When Sr2ZnPAs (110) (No. 36) (12.2 Å thick) is calculated with GGA-PBEsol, the ionization energy is 2.73 eV.

We ran r2SCAN meta-GGA on BeZnS2 (010) (No. 8) (9.0 Å thick) and found that its surface energy is 0.57 J/m².

We ran GGA-PBEsol on Cd incorporated on the Mg sublattice (Cd(Mg)) (site 2 of 2) in Mg4NiZn (No. 69) (substituted fraction x = 1/16) and found that its density of states within about 0.4 eV of the Fermi level is 0.408 states/eV per atom.

We ran r2SCAN+rVV10 on the (11-20) surface of InAl2NAs2 (P3m1) (9.6 Å film) and found that its electron affinity is 4.54 eV.

When a neutral La-on-Ag antisite (next to 6 Ag, 3 Ba, 4 Ca and 1 La) in BaCa2LaAg4 (R-3m) (32-atom cell, from the pure elements) is calculated with MACE-MPA-0 (machine-learned potential), the formation energy is 1.73 eV.

We ran MACE-MPA-0 (machine-learned potential) on CoIrAl2O8 (No. 71) and found that its bulk modulus is 150 GPa.

When Sn incorporated on the In sublattice (Sn(In)) in Y3Co3In (No. 63) (substituted fraction x = 1/6) is calculated with GGA-PBEsol, the density of states within about 0.4 eV of the Fermi level is 0.940 states/eV per atom, the spin polarisation near the Fermi level is -8.33 %, the net spin moment of the cell is 5.319 μB and the largest spin moment on one atom is 0.514 μB.

We ran r2SCAN meta-GGA on Ge incorporated on the Si sublattice (Ge(Si)) (next to 1 Mo, 5 Si and 4 W) in HfW2MoSi8 (No. 69) (substituted fraction x = 1/16) and found that its lattice constant a is 6.489 Å, its lattice constant b is 6.493 Å, its lattice constant c is 16.03 Å, its mean distance from the doped site to its 10 nearest neighbours is 2.674 Å and its change in volume per atom is 0.763 %.

We ran GGA-PBEsol on MgNi2Si2 (No. 139) and found that its formation energy is -0.45 eV per atom.

When LuCuSi (No. 194) is calculated with N12, the density of states within about 0.2 eV of the Fermi level is 0.352 states/eV per atom.

We ran HSE06 hybrid DFT on a neutral In-on-Cu antisite defect (In(Cu)) (site 4 of 4) in AgCu3In (No. 2) (30-atom supercell) and found that its density of states within about 0.4 eV of the Fermi level is 0.242 states/eV per atom.

We ran r2SCAN meta-GGA on InGaSb2 (110) (No. 26) (11.6 Å thick) and found that its mean distance to the nearest neighbour is 2.678 Å, its distance between the film's outermost nuclei is 9.625 Å and its shortest distance between two atoms is 2.575 Å.

When Pd8SbSe2 (100) (No. 12) (13.9 Å thick) is calculated with GGA-PBEsol, the work function is 4.77 eV.

When Hf incorporated on the Ca sublattice (Hf(Ca)) in CaAg2Sn (No. 59) (substituted fraction x = 1/8) is calculated with HSE06 hybrid DFT, the substitution energy is 1.77 eV.

We ran PET-MAD-S 1.6 (machine-learned potential) on Cu incorporated on the Pd sublattice (Cu(Pd)) (site 4 of 4) in Y3Pd8Au (No. 8) (substituted fraction x = 1/24) and found that its substitution energy is 0.26 eV.

We ran vdW-DF2 on Ti4AuGaC2 (11-20) (No. 187) (7.6 Å thick) (remark: doubtful: it includes the strain energy of another functional's geometry) and found that its surface energy is 1.78 J/m².

When CsBeCuS2 (Cmme) is calculated with HSE06 hybrid DFT, the calculated widest gap near the Fermi level is 2.860 eV and the calculated gap between filled and empty levels is 2.860 eV.

When RbMo3Se3 (0001) (No. 176) (6.7 Å thick) is calculated with DFT-LDA, the calculated band gap is 0.00 eV.

We ran r2SCAN+SOC on LaIrZn (Pnma) and found that its calculated band gap is 0.00 eV.

When a neutral B interstitial in Au5InGe (P4/mmm) (28-atom cell, from the pure elements) is calculated with GGA-PBEsol, the formation energy is 1.69 eV.

When ZrGeO4 (No. 125) is calculated with GGA-PBEsol, the electron effective mass is 1.00 electron masses.

When Ti4RuIr7Al4 (Amm2) (middle pair) is calculated with r2SCAN meta-GGA, the shortest distance between the two Ru atoms is 4.150 Å.

When AlBiO4 (No. 65) is calculated with HISS+SOC, the calculated smallest direct gap is 2.463 eV.

We ran GGA-PBEsol on BaSrPdAl (11-20) (No. 160) (4.4 Å thick) (remark: doubtful) and found that its density of states within about 0.2 eV of the Fermi level is 0.960 states/eV per atom.